PET-MAD-S 1.6 (machine-learned potential) gives NaCl in P63/mmc an E − E_rocksalt of 65.59 meV/atom.

SCAN gives PbSe in Cmcm (remark: doubtful: it includes the strain energy of another functional's geometry) an E − E_rocksalt of 37.98 meV/atom.

MACE-MPA-0 (machine-learned potential) gives alpha-GeTe (remark: doubtful: it includes the strain energy of another functional's geometry) an E − E_rocksalt of -9.45 meV/atom.

SevenNet-0 (machine-learned potential) predicts that InSb has an E − E_rocksalt of -105.1 meV/atom.

PW91 gives B4 MgO an E − E_rocksalt of 122.1 meV/atom.

WC predicts that GeS in P63mc (remark: doubtful: it includes the strain energy of another functional's geometry) has an E − E_rocksalt of 173.1 meV/atom.

DFT-LDA gives GeSe in P63/mmc (remark: doubtful: it includes the strain energy of another functional's geometry) an E − E_rocksalt of 81.29 meV/atom.

DFT (PBE) gives YN in P63/mmc (started as wurtzite) an E − E_rocksalt of 87.75 meV/atom.

TPSS gives wurtzite LiF in P63mc (remark: doubtful: it includes the strain energy of another functional's geometry) an E − E_rocksalt of 14.32 meV/atom.

DFT-LDA gives GeSb in P4/mmm (remark: doubtful) an E − E_rocksalt of 102.5 meV/atom.

rev-vdW-DF2 gives ScN in P63/mmc an E − E_rocksalt of 345.3 meV/atom.

PET-OMat-S (machine-learned potential) gives ErS in P63/mmc an E − E_rocksalt of 108.1 meV/atom.

MACE-MPA-0+D3(BJ) (machine-learned potential) predicts that CsCl-type CsBr has an E − E_rocksalt of 4.61 meV/atom.

PW91 gives VSe in P63mc (remark: doubtful: it includes the strain energy of another functional's geometry) an E − E_rocksalt of 54.87 meV/atom.

PET-MAD-S 1.6+D3(BJ) (machine-learned potential) gives zinc blende BaS an E − E_rocksalt of 353.9 meV/atom.

revPBE predicts that LuS in F-43m (remark: doubtful: it includes the strain energy of another functional's geometry) has an E − E_rocksalt of 304.3 meV/atom.

WC predicts that PbTe in P63/mmc has an E − E_rocksalt of 144.9 meV/atom.

DFT (r2SCAN) predicts that HfC in P63/mmc (remark: doubtful: it includes the strain energy of another functional's geometry) has an E − E_rocksalt of 256.7 meV/atom.

revPBE gives ZrC in P63/mmc (started as NiAs type) (remark: doubtful: it includes the strain energy of another functional's geometry) an E − E_rocksalt of 543.2 meV/atom.

revPBE gives HfN in P63mc (remark: doubtful: it includes the strain energy of another functional's geometry) an E − E_rocksalt of 388.8 meV/atom.

DFT (PBE) gives AgCl in P63mc an E − E_rocksalt of -27.52 meV/atom.

PBE+D3 gives LiCl in F-43m an E − E_rocksalt of 25.60 meV/atom.

r2SCAN+rVV10 gives WC-type NbN (remark: doubtful: it includes the strain energy of another functional's geometry) an E − E_rocksalt of -228.7 meV/atom.

DFT (PBEsol) predicts that ScAs in F-43m has an E − E_rocksalt of 602.0 meV/atom.